{"formula": "tetragonal carbon dioxide", "sg": "P42/mnm, no. 136", "case": "at a pressure of 1 GPa", "xc": "HSE06+D3", "computed band gap [eV]": 8.37}
{"formula": "tetragonal LiPtPd2 intermetallic", "sg": "P4/mmm, no. 123", "xc": "PET-OMat-S (machine-learned potential)", "lowest optical phonon at the zone centre (negative if imaginary) [cm⁻¹]": 119.3}
{"formula": "trigonal LiTiSe2 (lithium titanium selenide)", "sg": "P-3m1, no. 164", "case": "at a pressure of 4 GPa", "xc": "PET-OMat-S (machine-learned potential)", "bulk modulus [GPa]": 66}
{"formula": "tetragonal RuFeLaBaO6", "sg": "P-42c, no. 112", "xc": "SevenNet-0 (machine-learned potential)", "highest zone-centre vibration of the computed cell [cm⁻¹]": 606.7, "energy relative to the I-4 order [meV/atom]": 13.17}
{"formula": "tetragonal PbGe3 (lead germanide)", "sg": "I-42d, no. 122", "xc": "LAK", "computed band gap [eV]": 0.00}
{"formula": "cubic nickel", "sg": "Fm-3m, no. 225", "case": "(110) biaxial strain, ε = +0.5%", "xc": "r²SCAN", "net moment [μB/atom]": 0.69, "measured": "unstrained Ni (fcc, Fm-3m): saturation moment per atom = 0.61 μB"}
{"formula": "tetragonal Ru2CuAl intermetallic", "sg": "P4/mmm, no. 123", "xc": "r²SCAN", "volume [Å³/atom]": 12.9}
{"formula": "triclinic C6H2B2Cl2Se4", "sg": "P-1, no. 2", "case": "(001) biaxial strain, ε = -2%", "xc": "BEEF-vdW", "remark": "doubtful", "hole mass (harmonic mean over directions) [m_e]": 2.432}
{"formula": "trigonal Fe3Pt2 intermetallic", "sg": "P-3m1, no. 164", "xc": "PBEsol", "density of states within about 0.2 eV of the Fermi level [states/eV per atom]": 1.117, "spin polarisation near the Fermi level [%]": -77.41, "largest spin moment on one atom [μB]": 2.969, "orbital moment of the most magnetic element [μB]": 0.078}
{"formula": "monoclinic Mn5Fe intermetallic", "sg": "Cm, no. 8", "case": "(100) biaxial strain, ε = +1.6%", "xc": "MEAM (force field)", "energy relative to the unstrained cell [meV/atom]": 2.643, "mean in-plane stress, positive in tension [GPa]": 2.027}
{"formula": "tetragonal CoRh6Pt intermetallic", "sg": "P4/mmm, no. 123", "xc": "BEEF-vdW", "net moment [μB/atom]": 0.00}
{"formula": "orthorhombic CaSrBa2P2O", "sg": "Immm, no. 71", "xc": "AM05", "volume [Å³/atom]": 26.6}
{"formula": "V2ZrCo3", "sg": "P4/mmm", "xc": "PBEsol", "density of states within about 0.2 eV of the Fermi level [states/eV per atom]": 1.041, "spin polarisation near the Fermi level [%]": 25.87, "largest spin moment on one atom [μB]": 1.128, "magnetocrystalline anisotropy (positive for an easy axis) [meV/atom]": -0.013, "magnetocrystalline anisotropy per volume (positive for an easy axis) [MJ/m³]": -0.158, "orbital moment of the most magnetic element [μB]": 0.019}
{"formula": "MnCoPd2Ni8", "sg": "P-1", "xc": "HSE06", "net moment [μB/atom]": 1.14}
{"formula": "tetragonal Mn2Co3Ni5 intermetallic", "sg": "P4/mmm, no. 123", "xc": "MACE-MPA-0 (machine-learned potential)", "remark": "without LO-TO splitting", "top optical phonon [cm-1]": 245}
{"formula": "rhombohedral V2Mn3CoSn2 intermetallic", "sg": "R3m, no. 160", "xc": "r²SCAN", "volume [Å³/atom]": 13.1}
{"formula": "orthorhombic BiSn2SbS5", "sg": "Cmc21, no. 36", "case": "with the lattice vectors of Sn2BiSbSe5", "xc": "r²SCAN0", "computed smallest direct gap [eV]": 1.837}
{"formula": "trigonal SrCa3Ag4 intermetallic", "sg": "P3m1, no. 156", "case": "with the lattice vectors of SrCa3Cu4", "xc": "PBEsol", "computed band gap [eV]": 0.00}
{"formula": "trigonal TaNbInC (tantalum niobium indium carbide)", "sg": "P-3m1, no. 164", "xc": "MACE-MPA-0 (machine-learned potential)", "remark": "without LO-TO splitting", "top optical phonon [cm-1]": 550}
{"formula": "rhombohedral Ta5Cr2 intermetallic", "sg": "R-3m, no. 166", "case": "with the lattice vectors of Ta5Mo2", "xc": "WC", "density of states within about 0.2 eV of the Fermi level [states/eV per atom]": 1.143}
{"formula": "Sn2Re2Se5Te3", "sg": "P3m1", "xc": "rev-vdW-DF2", "volume [Å³/atom]": 25.1}
{"formula": "monoclinic TiAu6Ag intermetallic", "sg": "C2/m, no. 12", "xc": "r²SCAN", "lattice constant a [Å]": 9.111, "lattice constant b [Å]": 4.092, "lattice constant c [Å]": 8.309, "density [g/cm³]": 16.12, "mean distance to the nearest neighbour [Å]": 2.850, "β of the conventional cell [°]": 117.2}
{"formula": "cubic SrWF6 (strontium tungsten fluoride)", "sg": "Fm-3m, no. 225", "xc": "WC", "volume [Å³/atom]": 20.7}
{"formula": "tetragonal FeCoNi2 intermetallic", "sg": "I4/mmm, no. 139", "xc": "PET-OMat-S (machine-learned potential)", "elastic constant C44 [GPa]": 127.8, "Poisson's ratio (Hill average)": 0.298}